Simulation summary

ReMoNb₂Se₈ (P3m1), at the lattice parameters of Nb₂MoReS₈
functional: r²SCAN+rVV10
average nearest-neighbor distance: 2.523 Å
Se-site bond length averaged over the 3 nearest neighbours: 2.524 Å

SnMoNbC (P-3m1)
functional: GGA-PBEsol
average volume per atom: 15.0 Å3/atom

As₂Se₃ (C2/m), P = 4.5 GPa
functional: MS-B86bl
orientationally averaged effective hole mass (harmonic average): 0.225 m₀

Pt3ZrTeSe7 (P3m1), +3% uniaxial strain along [11-20]
functional: GFN1-xTB (tight binding)
computed band gap E_g: 0.00 eV

Al₅PtCo₄ (P4/mmm), ε_biax = -0.8% in the (001) plane
functional: r²SCAN
computed band gap E_g: 0.00 eV

ZnAl2O4 (P-42m), on the lattice of CdAl2O4
functional: GGA-PBEsol
average nearest-neighbor distance: 1.854 Å
Zn-site bond length averaged over the 4 nearest neighbours: 2.097 Å

cubic Laves phase Ni₂Sc, +1% uniaxial deformation along [001]
functional: PET-OMAD-S (machine-learned potential)
energy relative to the unstrained structure: 0.570 meV/atom
applied uniaxial stress (σ > 0 for tension): 1.390 GPa

AlCu₂Pd (P4/mmm)
functional: MACE-MPA-0 (machine-learned potential)
ΔE_f: -0.41 eV atom⁻¹

AuCl₃ (P2₁/c)
functional: HSE06+D3
computed minimum direct energy gap: 2.711 eV

MoSc₂O₆ (I-42m)
functional: evGW0@r²SCAN
computed band gap E_g: 5.17 eV

Rh₆CrLa (P4/mmm)
functional: MACE-MPA-0 (machine-learned potential)
remark: without LO-TO splitting
highest optical phonon frequency at Γ: 207 cm^-1

MoZrSe₄ (Cm), at the lattice parameters of TiMoSe₄
functional: r²SCAN+SOC
electronic density of states near the Fermi level (within about 0.2 eV): 0.410 states/eV per atom

Cu3HgZn (C2/c)
functional: GGA-PBEsol
average volume per atom: 13.5 Å3/atom

In₂YNaI₆ (R3)
functional: SevenNet-l3i5 (machine-learned potential)
lowest zone-center optical phonon frequency (negative if imaginary): 21.29 cm^-1

CoNi5Cu4 (P4/mmm)
functional: vdW-DF-C09
remark: doubtful: the average over energy may be far from the value at the Fermi level itself, and can even change the other way
electronic density of states near the Fermi level (within about 0.2 eV): 1.111 states/eV per atom

B2 NiMn (Pm-3m), -0.5% biaxial strain in the (001) plane
functional: DFT-LDA
magnetization M: 2.08 μ_B/atom

Sn₂V₂S₃Se₅ (P3m1), AFM, alternating (10-10) planes
functional: rev-vdW-DF2
magnetization M: 0.00 μ_B/atom

Cs6AgAuSe2 (P-6m2)
functional: DD-r²SCANH
computed band gap E_g: 3.08 eV

Ag2Zn5Al (Pbam)
functional: WC
remark: doubtful: it includes the strain energy of another functional's geometry
structural energy difference relative to the I4/mmm form: -0.52 meV/atom

Ni₂Ru₄Lu₅Y (I4/mmm), P = 3 GPa
functional: HSE
average volume per atom: 18.0 Å3/atom

NiPt5Zn4 (P4/mmm)
functional: r²SCAN+rVV10
magnetization M: 0.14 μ_B/atom

B₂NAs, free-standing 2D crystal
functional: DFT-LDA
VBM depth below vacuum: 5.36 eV

AuMn₃V₂ (P6₃/mmc), at the lattice parameters of Nb₂Mn₃Au
functional: GGA-PBEsol
elastic tensor component C33: 261.1 GPa
elastic tensor component C44: 60.09 GPa
Poisson's ratio (Hill): 0.311
speed of sound (longitudinal, polycrystalline): 5.125 km/s
v_t (polycrystal): 2.684 km/s
Θ_D (elastic): 372.9 K

Pd₂ZrMg (Cmmm), ε_biax = +3% in the (100) plane
functional: GGA-PBEsol
average volume per atom: 17.3 Å3/atom